First-principles data

## CaY₂Cu(110) [P4/mmm], film thickness 9.9 Å
HSEsol+SOC results
remark: doubtful: it includes the strain energy of another functional's geometry
surface energy: 0.85 J/m2

## Ti5Ru6As [Immm], (001) surface, 19.3 Å film
BEEF-vdW results
remark: doubtful: it includes the strain energy of another functional's geometry
surface energy: 2.70 J/m2

## Sr₂PbGe₂(100) [Cmmm], film thickness 6.0 Å
rev-vdW-DF2 results
remark: doubtful: it includes the strain energy of another functional's geometry
surface energy: 0.81 J/m2

## MgZr₄Zn(110) [P4/mmm], film thickness 8.9 Å
HSE06 results
remark: doubtful: it includes the strain energy of another functional's geometry
surface energy: 1.59 J/m2

## rubidium tin trichloride(010) [Amm2], film thickness 19.0 Å
rev-vdW-DF2 results
remark: doubtful: it includes the strain energy of another functional's geometry
surface energy: 0.06 J/m2

## IrRh₂CoAl₄(112̄0) [R3̄m], film thickness 6.2 Å
GGA-PBEsol results
surface energy: 2.21 J/m2

## Ti₂IrGe₂(001) [C2/m], film thickness 8.4 Å
HISS results
remark: doubtful: it includes the strain energy of another functional's geometry
surface energy: 1.49 J/m2

## ZrTa2Fe3 [P4/mmm], (101) surface, 11.6 Å film
r²SCAN results
surface energy: 2.66 J/m2

## BaMo2F8 [Immm], (010) surface, 8.3 Å film
SevenNet-l3i5 (machine-learned potential) results
remark: not the ground state
surface energy: 0.08 J/m2

## titanium monosilicide(010) [Cmmm], film thickness 12.4 Å
r2SCAN+rVV10 results
remark: doubtful: it includes the strain energy of another functional's geometry
surface energy: 1.43 J/m2

## Zr₂Ge(001) [P4/nmm], film thickness 7.7 Å
HSE06 results
remark: doubtful: it includes the strain energy of another functional's geometry
surface energy: 1.85 J/m2

## Ag₇In₆(101̄1) [R3̄m], film thickness 4.8 Å
GGA-PBEsol results
surface energy: 0.79 J/m2

## AgAl(001) [Fd3̄m], film thickness 6.0 Å
GGA-PBEsol results
surface energy: 1.16 J/m2

## RuNiCu₂(112̄0) [R3m], film thickness 3.9 Å
r²SCAN results
remark: doubtful: the cells may be in different spin or electronic states, so their differences needn't come from the stated change
surface energy: 2.20 J/m2

## Ag₃InSn₂(010) [Cmcm], film thickness 4.3 Å
LDA results
remark: doubtful: it includes the strain energy of another functional's geometry
surface energy: 0.79 J/m2

## PdNiAuIn₂(112̄0) [P3m1], film thickness 8.8 Å
r²SCAN results
surface energy: 0.95 J/m2

## FePt5 [P4/mmm], (110) surface, 5.8 Å film
GGA-PBEsol results
surface energy: 2.32 J/m2

## W₂MoGe₃Si₃(110) [I4mm], film thickness 6.9 Å
PET-OMAD-S (machine-learned potential) results
surface energy: 1.94 J/m2

## CsRbO(112̄0) [R3m], film thickness 8.2 Å
r²SCAN results
surface energy: 0.26 J/m2

## Cs2NiBr5 [I4mm], (100) surface, 18.8 Å film
PET-OMat-S (machine-learned potential) results
surface energy: 0.08 J/m2

## Pt4In [Imma], (001) surface, 13.9 Å film
r2SCAN+D3(BJ)-ATM+SOC results
remark: doubtful: it includes the strain energy of another functional's geometry
surface energy: 2.00 J/m2

## Mg₂Sc₆N(111) [Fm3̄m], film thickness 10.4 Å
HISS results
remark: doubtful: it includes the strain energy of another functional's geometry
surface energy: 1.29 J/m2

## PdNi₃(112̄0) [R3̄m], film thickness 5.1 Å
MEAM (force field) results
surface energy: 1.78 J/m2

## Rb₃AuSn₄(100) [Pmmn], film thickness 7.1 Å
LDA results
remark: doubtful: it includes the strain energy of another functional's geometry
surface energy: 0.29 J/m2

## HfZr₄N(110) [P1̄], film thickness 7.4 Å
HSE06 results
remark: doubtful: it includes the strain energy of another functional's geometry
surface energy: 1.95 J/m2

## Al₂BAs₃(010) [Imm2], film thickness 5.7 Å
HSE06 results
surface energy: 1.11 J/m2

## SrAg₃Ga₂(110) [C2/m], film thickness 8.2 Å
GGA-PBEsol results
surface energy: 0.97 J/m2

## Al₅S₈(001) [F4̄3m], film thickness 9.8 Å
SevenNet-0 (machine-learned potential) results
surface energy: 0.05 J/m2

## Li₂CdTl(110) [F4̄3m], film thickness 9.5 Å
LDA results
remark: doubtful: it includes the strain energy of another functional's geometry
surface energy: 0.86 J/m2

## filled beta-Mn-type Mo₃Pd₂N(001), film thickness 8.5 Å
r²SCAN results
surface energy: 2.74 J/m2

## LaScGa2 [Fm-3m], (110) surface, 7.5 Å film
GGA-PBEsol results
surface energy: 1.15 J/m2

## TiZn(101) [P4/mmm], film thickness 9.0 Å
LDA results
remark: doubtful: it includes the strain energy of another functional's geometry
surface energy: 2.05 J/m2